Calculated properties

[HSE06-D3(BJ)//r²SCAN+rVV10] InF3(01-12) surface, ligand transfer F* + SiBr4 → Br* + SiFBr3, which hands Br to a top In atom (originally bonded to 6 F), A = 1.17 nm² per surface cell (remark: not checked against measurements): energy of the most strongly bound state found (relative to the separated reactants) = -1.62 eV, reaction energy (from the most strongly bound state found to the separated products) = 0.56 eV
[DFT-r2SCAN] a-In–Ga–Zn–O with cation ratio In:Ga:Zn = 2:3:1, In atom (with a share of the trapped electrons; neighbours O at 2.16, 2.21, 2.22, 2.30 and 2.38 Å; nearest metal Ga at 2.72 Å; 2.41 Å from the defect) at an O vacancy (charge 0; the missing O was bonded to 2 In and 1 Ga; nearest metals Ga at 1.5 Å, In at 2.4 Å, In at 2.5 Å, Zn at 2.9 Å and Ga at 2.9 Å) (remark: a learned potential made the glass): gain of s electrons in the atom's sphere (relative to the same atom without the defect) = 0.09
[RPBE//rev-vdW-DF2] the reaction Ru(CH3)Cp(CO)2* → RuCp(CO)2* + CH3* on Ru(0001) precovered with 6.3 CH3 per nm², 1.59 nm² cell (remark: the layer rearranges into a higher form than its reference, and a lower one may exist; the search may have missed a lower arrangement of the layer; any barrier to entering the layer is left out): energy of the transition state relative to the gas-phase reactant = 2.58 eV
[CCSD(T)//ωB97X-D3(BJ)] gas-phase dissociative ionization e⁻ + As(OEt)3 → As(OEt)2 + OEt⁺ (rearranged) + 2 e⁻ (remark: not checked against measurements): thermochemical threshold energy at 0 K = 9.75 eV
[r²SCAN molecular dynamics] bare Cu(110) slab, recoil ejection of Cu from the surface, one run with a 10.89 eV kick on the outermost Cu, bonded to the surface by 7 Cu-Cu bonds, 50° from the outward normal at a random open azimuth, 0.72 nm² surface cell at 0 K (remark: may be off, as the trajectory didn't conserve energy well): gain in potential energy (at 134.02 fs) = 4.11 eV, gain in potential energy (at 173.85 fs) = 4.34 eV
[r²SCAN with a full core hole] amorphous In-Zn-O with In:Zn = 1:2, O atom (neighbours Zn at 1.91 Å (which has 4 O), Zn at 1.94 Å (4 O), Zn at 1.97 Å (4 O), Zn at 2.01 Å (4 O)), quenched structure 2, no defects, broadening of 1 eV, energy axis shifted so the ZnO peak matches experiment (remark: not checked against measurements; a learned potential made the glass): peak cross-section of the O K-edge absorption (1st of 2 peaks) = 1.46 Mb, peak cross-section of the O K-edge absorption (2nd of 2 peaks) = 0.50 Mb
[PBE0-D3(BJ)//ωB97X-D3(BJ)] abstraction Al(CH3)3(g) + NH2(g) → Al(CH2)(CH3)2(g) + NH3(g): reaction enthalpy at 298 K = -35.7 kJ/mol
[DFT-HSE06] theta-Al2O3, nitrogen-magnesium pair (N_O–Mg_Al), lowest formation energy configuration for each q (remark: the pair may not be bound; the supercell may bias an open shell's anisotropy; not checked against measurements): slope of the formation energy with tensile biaxial strain in the (001) plane (charge -1, Fermi level at the valence band top) = -197 meV/%, slope of the formation energy with tensile strain under uniaxial stress along [100] (charge -1, Fermi level at the valence band top) = -45 meV/%
[transition-state theory with Eckart tunneling on ωB97M-V//ωB97X-D3(BJ)] protonolysis reaction ZrCl2I2(g) + HI(g) → ZrClI3(g) + HCl(g) (remark: this method missed its lab check on rates): log10 of the reaction probability per collision (100 °C, high-pressure limit) = -10.3, log10 of the reaction probability per collision (200 °C, high-pressure limit) = -8.9, log10 of the reaction probability per collision (300 °C, high-pressure limit) = -8.1, log10 of the reaction probability per collision (400 °C, high-pressure limit) = -7.4
[DFT-HSE06] monoclinic HfO2, fluorine-sulfur pair (F_i–S_O), charge 0, spin 1/2, on the O site with 3 Hf at a mean 2.08 Å, about C1 symmetry, nucleus: Hf with 7 O at 2.04 to 2.24 Å, 4.08 Å from the atom with the most spin (remark: this charge is never the stable one; the isotropic part lacks core polarization): isotropic ¹⁷⁷Hf hyperfine coupling a = 12.2 MHz, axial ¹⁷⁷Hf hyperfine coupling b (A∥ = a + 2b) = 2.13 MHz
[DD-PBE0 on HSE06 geometries] wurtzite ZnO (P63mc, No. 186), vacancy-silver pair (Vac_Zn–Ag_Zn), charge -2, spin 1/2, about Cs symmetry, nucleus: O with 3 Zn at 1.89 Å, 3.33 Å from the atom with the most spin, mean of 2 alike: isotropic ¹⁷O hyperfine coupling a = -4.05 MHz, axial ¹⁷O hyperfine coupling b (A∥ = a + 2b) = -1.61 MHz, quadrupole coupling eQVzz/h of ¹⁷O = 4.13 MHz, net spin on the atom (in its Voronoi cell) = 0.009 electrons
[r²SCAN+rVV10//rev-vdW-DF2] reaction Al(CH3CH(CH2)CH3)I2* → AlI2* + CH3CH(CH2)CH3* on Al/Cu-terminated θ-CuAl2(101) (remark: this method puts whole depositions too far uphill): reaction energy (each species adsorbed separately) = 0.32 eV
[PBEsol at r²SCAN's lattice] zinc-blende CdTe (F-43m, No. 216), vacancy-phosphorus pair (Vac_Cd–P_Te), charge -2, C3v symmetry, local vibrational mode: the 2nd highest of 2 (remark: may lie within the host's longitudinal optical band): harmonic wavenumber (64-site cell, one k-point) = 156 cm-1
[HSE06-D3(BJ)//r²SCAN+rVV10] Si(100) (2×1) surface with two H per dimer, one on each dimer atom, reaction Si-H* + Fe(iPr-amd)2 → Si-Fe(iPr-amd)* + HiPr-amd (ligand exchange on a hydrogen-ended surface; iPr-amd = N,N'-diisopropylacetamidinato), lateral cell area of 1.18 nm² (remark: not checked against measurements): adsorption energy before reaction (negative if bound) = -1.11 eV, reaction energy (from the separated reactants to the separated products) = 0.29 eV, reaction energy (from the separated reactants to the separated products, at the best site found) = 0.06 eV, reaction energy (from the separated reactants to the adsorbed products, before desorption) = -1.30 eV, desorption energy of the gaseous product = 1.59 eV
[BEEF-vdW on rev-vdW-DF2 geometries] clean RuAl(110) surface, ordered monolayer of the thiol C11H24OS (R-SH → RS* + ½ H2, R = 11-hydroxyundecyl) (remark: this kind of calculation missed its lab check; r2SCAN+rVV10's magnetism here may be an artefact): packing density with the lowest energy per molecule (out of 3.19, 3.99 and 5.32) = 3.99 molecules/nm²
[DFT-r2SCAN] amorphous In-Zn oxide (In:Zn = 2:1), O atom (bonded to 1 In and 3 Zn; 3.11 Å from the defect) at an O vacancy (charge +2; the missing O was bonded to 1 In and 3 Zn; nearest metals Zn at 1.9 Å, Zn at 2.3 Å, Zn at 2.4 Å, In at 2.5 Å and In at 3.3 Å) (remark: not checked against measurements; a learned potential made the glass; without the cell's charged background, about 0.2 eV higher per unit of positive charge; with the core hole its sign may differ): initial-state O 1s binding-energy shift (relative to its element's mean in the defect-free film) = 0.15 eV, initial-state O 1s binding-energy shift (relative to the same atom without the defect) = 0.09 eV
[HSE06 (partly with r²SCAN force constants) + T-matrix] 4H-SiC, substitutional scandium impurity at the carbon site, 4H, Sc displaced from the h C lattice site, +3 charge state, 2 unpaired electrons, looks like an interstitial adjacent to a vacancy (remark: not checked against measurements; the defect's scattering is probably a little low; a charged defect's resonance can depend on the cell's size; leaves out scattering by the defect's spin or reorientation; from a small supercell, whose images affect the defect strongly): lowest resonant phonon-scattering frequency (sharp or broad, from the scattering phase shifts) = 4.7 THz
[r²SCAN ΔSCF on r²SCAN+rVV10 geometries] am-InGaZnO4 with a surface OH concentration of 6.9 per nm², N atom (in C12H33HfN4; bonded to H, 2 C and Hf) of reacted Hf(NEtMe)4 (turned into C12H33HfN4 (with H from the slab, on Ga and O)), coverage = 0.43/nm2 (remark: not checked against measurements; one small patch, and a learned potential made the glass; the surface is metastable, as it has a lower form; other products may be lower): core-level N 1s binding-energy shift (relative to N bonded to 2 C and Hf in gaseous Hf(NEtMe)4) = 1.67 eV, initial-state part of the N 1s shift (relative to N bonded to 2 C and Hf in gaseous Hf(NEtMe)4) = 1.91 eV, final-state (screening) part of the N 1s shift (relative to N bonded to 2 C and Hf in gaseous Hf(NEtMe)4) = -0.24 eV
[rev-vdW-DF2] α-cristobalite SiO2(101) with 4.9 single silanols per nm², band of the O-H stretch of weakly hydrogen-bonded OH bonded to Si (the higher in wavenumber of 2 such; one mode per cell) at the reacting site after the step O-Hf(C5H5)(OH)2* + H2O → O-Hf(OH)3* + CpH (earlier: HfCp(NMe2)3 binds at O-H and loses NMe2 as HNMe2, then H2O replaces the grafted group's NMe2 with OH, releasing HNMe2 (twice)), 1.6 nm² cell (remark: such values missed their lab check in r2SCAN+rVV10; the product may have lower forms): harmonic wavenumber = 3614 cm-1
[RPBE on r²SCAN geometries] interstitially incorporated Si in amorphous W50Si20N30, optimized from starting points in the largest free-volume pockets, avg. over sites (remark: not checked against measurements; a learned potential made the glass; the glass settled further at some sites): solution energy (against bulk Si) = 0.66 eV
[DFT-r2SCAN] hexagonal GaN, sulfur-iron pair (S_N–Fe_Ga), charge 0, Cs symmetry, local vibrational mode: the 2nd highest of 3, in a phonon gap (remark: its lab check passed, but had no case like this): isotope shift of the harmonic wavenumber (³⁴S in place of ³²S at the defect's S) = -9.0 cm-1
[DFT-r2SCAN] N on O's site near the interface of amorphous HfO2 on amorphous InGaZn4O7, 0.7 Å into the amorphous HfO2 from interface 2, at a site bonded to 3 Hf, Fermi level at the VBM of amorphous InGaZn4O7, against N2 molecules and O2 molecules (remark: one site in one model; includes a wider rearrangement of the stack; not converged with the cell's size; its depth differs with its charge; not checked against measurements): formation energy (charge +5) = -1.42 eV, formation energy (charge +3) = 1.39 eV
[DFT-PBEsol] H at the Au Σ11 (113) symmetric tilt GB with [1-10] tilt axis (fcc), solute coverage of one atom per 0.71 nm² (remark: only its sign in r2SCAN was checked against measurements): Rice-Wang change in the work of separation per solute atom (negative if embrittling) (solute left where the cleavage finds it) = -0.46 eV
[optB86b-vdW on r²SCAN geometries] ZrC (Fm-3m, No. 225), substitutional bismuth impurity at the zirconium site, chemical potentials bounded by the elemental phases or spontaneous vacancy formation, competing compounds not considered (remark: not checked against measurements): solution energy (Zr-rich, Bi from bulk Bi) = 6.92 eV, solution energy (C-rich, Bi from bulk Bi) = 5.73 eV
[RPBE//rev-vdW-DF2] reaction RhCp(CO)2* + O* → Rh(cyclo[CCHCHCHCH])(CO)2* + OH* on Rh(100) (remark: an adsorbate's ring lies on the surface, and has nearly left its metal): activation barrier from the separately adsorbed reactants = 0.83 eV
[ωB97X-D3(BJ)] the gas-phase protolysis Pt(CH3)(OH)(CO)2 + H2O → Pt(OH)2(CO)2 + CH4: activation entropy at 298 K and 1 bar (from separated reactants, singlet path) = -148.0 J/(mol K), zero-point contribution to the activation enthalpy (from separated reactants, singlet path) = -5.5 kJ/mol
[r²SCAN+rVV10] K-site-substituted KTaO3 in the perovskite structure (4 Na per 8 f.u.), Pmm2 (No. 25), one unstressed SQS cell, pseudocubic setting with a ≤ b ≤ c (remark: not checked against measurements; functionals give different space groups; includes local shifts around the defects): mean polar displacement of Ta along a = 0.000 Å, mean polar displacement of Ta along b = 0.000 Å, mean polar displacement of Ta along c = 0.003 Å
[rev-vdW-DF2 with HSE06 band edges] MgZn7Se8 (F-43m, No. 216), substitutional tantalum impurity at the magnesium site, ordered structure, atoms exchanged with the bulk elements (remark: not checked against measurements): formation energy with Fermi level in mid gap = 3.57 eV, most stable charge with Fermi level in mid gap = 1 e
[DFT-PBEsol] interstitial N at the coincidence interface of tetragonal MoSi2(110) with β-Si3N4(0001), areal solute density 1/0.53 nm⁻², commensurate 3:1 surface cells, θ = 29.9°, ε(Si3N4) = 3.1%, 2.8% (remark: not checked against measurements; an idealized interface, with no sites tried inside the Si3N4): segregation energy from an interstitial site in bulk MoSi2 (negative if bound) (most stable site) = -3.92 eV
[r²SCAN-D4/SMD//B3LYP-D4] HF2⁻/NH4⁺-driven aqueous cleavage of the Si-O bond in the SiO_xN_y model cluster Si(NH2)3-OSiH3, reactants plus 3 explicit H2O, preformed etchant complex conc. 1 M, associative mechanism (remark: this method missed its lab check): Gibbs energy of the third intermediate relative to the separated reactants (adduct, 25 °C) = -51.4 kJ/mol, Gibbs energy of the fourth transition state relative to the separated reactants (Si-O breaks and H transfer, 25 °C) = 5.3 kJ/mol, Gibbs energy of the product complex relative to the separated reactants (25 °C) = -40.3 kJ/mol
[r²SCAN+rVV10] rocksalt (RS) AlN supercell with substitutional doping of 8.33 Si per 100 cations and 8.33 C per 100 anions, cell and ions relaxed to zero stress, single Al44Si4C4N44 SQS cell (remark: not checked against measurements): lattice constant a = 4.038 Å
[DFT-r2SCAN] amorphous Ga-Zn-O with Ga:Zn = 1:1, Ga atom (bonded to 4 O; to 5 O without the defect; 2.16 Å from the defect) at an O vacancy (charge 0; the missing O was bonded to 1 Ga and 3 Zn; nearest metals Zn at 1.6 Å, Zn at 1.6 Å, Zn at 1.9 Å, Ga at 2.2 Å and Ga at 3.2 Å) (remark: not checked against measurements; a learned potential made the glass; with the core hole its sign may differ): initial-state Ga 1s binding-energy shift (relative to its element's mean in the defect-free film) = 0.12 eV, initial-state Ga 1s binding-energy shift (relative to the same atom without the defect) = 0.39 eV